- α-cristobalite SiO2(101) with 4.9 single silanols per nm², Cl atom (in Cl3HW; bonded to W; Cl-W 2.32 Å; one of 2 alike) of the adsorbed product of the step O-WCl4* + AlHMe2 → O-WHCl3* + AlMe2Cl (earlier: WCl5 binds at O-H and loses Cl as HCl), coverage 0.61 per nm²: PBEsol ΔSCF on r2SCAN+rVV10 geometries (remark: not checked against measurements; the product may have lower forms) chemical shift ΔEb of the chlorine 2p3/2 binding energy relative to chlorine bonded to hydrogen in HCl vapour -3.23 eV
- Ru(0001) surface with a 1/4 ML p(2×2) oxygen adlayer in hcp hollow sites, Cl atom (bonded to S; one of 2 alike) of intact adsorbed SOCl2, surface concentration Γ = 0.99 nm⁻²: r2SCAN ΔSCF on r2SCAN+rVV10 geometries (remark: not checked against measurements; at best metastable, as a reacted form is lower) Cl 2p3/2 BE shift (after adding the work function of the surface without adsorbates, reference: Cl attached to S in SOCl2 vapor) -2.97 eV, Cl 2p3/2 BE shift, initial-state part (adsorbate-free surface WF added, reference: Cl bonded to S in gas-phase SOCl2) 0.16 eV, Cl 2p3/2 BE shift due to final-state effects, referenced to Cl bound to S in SOCl2 vapor (WF of the adsorbate-free surface added to the BE) -3.13 eV